Task: estimate the ωB97M-V//ωB97X-D3(BJ) result for the gas-phase dissociative electron attachment e⁻ + TiCp(OMe) → TiCp⁻ + OCH3 (remark: not checked against measurements; a ground state's spin is unsure).
Answer: thermochemical onset at 0 K 4.45 eV

Task: estimate the scalar-relativistic LDA result for a two-atom system of uncharged Al and Sn in free space (vs. Ecm, classical scattering on the repulsive part of V(r), lowest state found) (remark: not checked against measurements; the basis may hold a barely bound electron too tightly).
Answer: σm at 3000 eV 0.555 Å²

Task: estimate the ωB97M-V/SMD//B3LYP-D4 result for Si(OSiH3)(OH)2-OSiH3 + NH4⁺/F⁻ (aqueous Si–O cleavage, SiO2 cluster model) (with 3 extra water molecules treated explicitly, 1 mol L⁻¹ preassembled etchant, via an associative pathway) (remark: this method missed its lab check).
Answer: activation free energy at 25 °C (largest rise from the reactants or any earlier minimum) 64.5 kJ/mol and log10 of the reaction rate per bond in 1/s from the Eyring equation at 25 °C with the preassociated etchant complex at 1 M 1.5

Task: estimate the rev-vdW-DF2//r²SCAN+rVV10 result for NO on unpassivated InP(110) (undissociated, 0.68 molecules/nm²) (remark: the same calculation in r2SCAN+rVV10 missed its lab check; a bond of the surface opens).
Answer: electronic adsorption energy ΔE_ads, exothermic negative -0.51 eV

Q: What does HSE give for the vacancy–vacancy complex (V_C–V_C) in 4H-SiC (space group #186) (C_k–C_k site pair, M(q = +1) = 1 μ_B, M(q = 0) = 0 μ_B) (remark: from an extrapolated curve; such barriers missed their lab check, and real ones can be far lower)?
A: The classical thermal barrier for electron capture from the 1D configuration-coordinate model, starting charge state +1 is 0.45 eV.

Task: estimate the r²SCAN with HSE06 band edges result for W substituting for Al (W_Al) in AlAs (remark: a charge may not be stable).
Answer: lower limit of the stable charge states -1 e

Q: What does HSE06 ΔSCF give for the mean line of the regular O atoms inside the amorphous GeO2 in a stack of GeO2/Ge(110) (remark: one small model of the interface)?
A: The binding energy of the oxygen 1s core level with respect to the top of the germanium valence band, calibrated on one measured line is 531.26 eV.

Q: What does r²SCAN+rVV10 give for the reaction thiophene → C4H3S* + H* (by C-H scission, on the surface's metal atoms) on clean TiN(100) (lateral cell area: 1.16 nm²)?
A: The dTS(C–H) of the bond cleaved in the reaction is 1.69 Å, the lower bound for the imaginary normal-mode frequency of the first-order saddle point is 683 1/cm and the ΔZPE‡ relative to the separated reactants is -0.20 eV.

Task: estimate the HSE result for O interstitial in amorphous InGaZnO4 (at a site where it rests at charge 0 as a peroxide ion, with O bonded to Ga at 1.88 Å, Zn at 1.98 Å, and O bonded to Zn at 2.02 Å, In at 2.45 Å, Fermi level at the conduction band minimum, against ½O2) (remark: a learned potential made the glass; not checked against measurements, and a related check on crystals missed; one site in one model).
Answer: ΔEf (charge 0) 0.91 eV

Task: estimate the r²SCAN result for N2 as a molecular interstitial in an amorphous oxide with cation composition In:Ga = 1:5 (site beside a cavity, molecular N2 when q = 0, no metal–N bond at either end, n-type limit with EF at the CBM, vs. N2 gas) (remark: a learned potential made the glass; not checked against measurements; without dispersion; one site in one model).
Answer: ΔEf (charge 0) 1.14 eV

Q: What does harmonic transition-state theory on r²SCAN+rVV10//rev-vdW-DF2 give for the reaction CCHCH2CCCH2CH2CHO* + O* → CCHCH2CCCH2CH2CO* + OH* on Ir(211) (remark: the same calculation in rev-vdW-DF2 missed its lab check on barriers)?
A: The log10(kf/s⁻¹) at 200 °C, per site at unit coverages is -5.3, the log10(kf/s⁻¹) at 300 °C, per site at unit coverages is -2.0, the log10(kf/s⁻¹) at 400 °C, per site at unit coverages is 0.3 and the log10 kb (s⁻¹ per site, unit coverages) at 300 °C is -5.6.

Task: estimate the RPBE//rev-vdW-DF2 result for the reaction SiBrCl3* → SiCl3* + Br* on Si-terminated TaSi2(10-12) (remark: not checked against measurements).
Answer: ΔE of reaction with adsorbates at infinite separation -0.73 eV